With DFT (PBE), we obtain for cubic ordered ZnTe0.75Se0.25 in P-43m a mixing energy relative to ZnSe and ZnTe in the F-43m structure of 16.05 meV per atom.